Computed values

Formula & Symmetry & Method & Remark & Magnetization M [μ_B/atom] \\
\hline
ZrSc$_{4}$N$_{4}$ & I4/m & r²SCAN & - & 0.00 \\
In$_{6}$HgTe$_{4}$ & P$\bar{1}$ & r²SCAN+rVV10 & - & 0.00 \\
Ta$_{2}$CuTe$_{4}$ & Pm & vdW-DF3-opt2 & - & 0.00 \\
CsCl-type MgSc & - & r²SCAN & the magnetic order is undecided & 0.00 \\
Mg$_{2}$Ge$_{2}$AsP$_{3}$ & C2 & HSE & - & 0.00 \\
Al$_{2}$Cu$_{2}$TeSe$_{3}$ & C2 & r²SCAN & - & 0.00 \\
Ti$_{2}$YN$_{3}$ & P$\bar{3}$m1 & r²SCAN & - & 0.00 \\
MoScGe & P$\bar{6}$2m & r²SCAN & the magnetic order is undecided & 0.26 \\
stannite-type CdCu$_{2}$SiTe$_{4}$ & - & HSE06+D3 & - & 0.00 \\
NiSr$_{2}$Si & Pmmn & r²SCAN & - & 0.00 \\
Sn$_{3}$Ba$_{2}$S$_{8}$ & C2/m & r²SCAN+rVV10 & - & 0.00 \\
Gd$_{3}$As$_{2}$Te & P$\bar{3}$m1 & r²SCAN & the magnetic order is undecided & 0.00 \\